| crystal | space group | theory | remark | enthalpy of formation [eV/atom] |
|---|---|---|---|---|
| VS2 | P-3m1 | rev-vdW-DF2 | doubtful: it includes the strain energy of another functional's geometry | -1.0 |
| ordered In<sub>0.875</sub>Ga<sub>0.125</sub>As<sub>0.75</sub>Sb<sub>0.25</sub> | Pm | PET-OMat-S (machine-learned potential) | - | -0.2 |
| Ni<sub>6</sub>HgSn | R-3m | PBE | doubtful: it includes the strain energy of another functional's geometry | 0.1 |
| Sr2TiPbO6 | Amm2 | SevenNet-l3i5 (machine-learned potential) | - | -2.4 |